DFT results

formula & case & functional & remark & E$_{B}$(Ru 3d5/2) (E$_{F}$ = 0, calibrated to one experimental line) [eV] & Ru 3d5/2 binding energy shift relative to the substrate peak [eV] \\
\hline
Ru(0001) slab with an ordered (2×2) overlayer of O adatoms in threefold hcp positions (¼ monolayer) & surface Ru atom (bonded to 9 Ru, and to F of the adsorbate; 1.2 Å below the adsorbate-free surface's top heavy atom; one of 3 alike) beside reacted SF6 (split into F3S (with no bond to the surface) and 3 × F (on Ru)), coverage 0.99 per nm² & PBEsol ΔSCF on r²SCAN+rVV10 geometries & its lab check passed, but had no case like this; other products may be lower & 280.05 & 0.06 \\